Calculated properties

Calculations on the first intermediate in the aqueous cleavage of the B-O bond of B(OH)2-OSi(OH)3 (a cluster model of borosilicate glass) by HF (4 further explicit waters, etchant at 1 mol/L, associative path; at this point: adduct) with B3LYP-D4/C-PCM yield a r(B–O_leaving) of 1.464 Å, a B-F bond length (entering group) of 1.441 Å and an entering group–reaction centre–leaving group bond angle of 106 degrees.

Calculations on the second transition state in the aqueous cleavage of the B-O bond of B(OH)2-OSi(OH)3 (a cluster model of borosilicate glass) by HF (no further explicit waters, etchant at 1 mol/L, associative path; at this point: H transfer) with B3LYP-D4/C-PCM yield a r(B–O_leaving) of 1.510 Å and an abs(ν_imag) of 32 cm-1.